Calculated properties

Q: What does vdW-DF3-opt1 give for Y3NiZn2Al3 in P-62m (-2% uniaxial strain along [0001])?
A: The density of states within about 0.2 eV of the Fermi energy is 0.656 states/eV per atom, the elastic strain energy is 0.572 meV per atom and the uniaxial stress (tension positive) is -0.476 GPa.

Task: estimate the LDA result for Al$_2$Cu$_2$AgPt$_3$ in Pmmm.
Answer: density of states within about 0.2 eV of the Fermi energy 0.226 states/eV per atom

Q: What does LAK give for PdCo$_2$GeSi$_2$ in P4/mmm (under 12 GPa pressure)?
A: The density of states within about 0.2 eV of the Fermi energy is 0.302 states/eV per atom, the spin polarisation in the vicinity of the Fermi level is -4.34 % and the highest spin magnetic moment among all atomic sites is 0.810 μB.

Q: What does r2SCAN-L give for NbCu in P4/mmm?
A: The density of states within about 0.2 eV of the Fermi energy is 0.917 states/eV per atom and the mean Fermi speed is 4.861 10⁵ m/s.

Q: What does r²SCAN give for Zn$_2$Co$_3$ in P4/mmm (remark: doubtful)?
A: The density of states within about 0.2 eV of the Fermi energy is 0.412 states/eV per atom and the spin polarisation in the vicinity of the Fermi level is -29.97 %.

Task: estimate the BEEF-vdW result for ZrNbGe in I4/mmm.
Answer: density of states within about 0.2 eV of the Fermi energy 0.490 states/eV per atom

Q: What does HSE06 give for TaSrO$_3$ in Pm$\bar{3}$m (constrained to the SrVO$_3$ lattice)?
A: The density of states within about 0.2 eV of the Fermi energy is 0.150 states/eV per atom.

Task: estimate the r²SCAN result for Sr2InBi5 in Cmmm (+4.5% shear strain between [100] and [010]).
Answer: density of states within about 0.2 eV of the Fermi energy 0.595 states/eV per atom and σ$_{shear}$ 1.093 GPa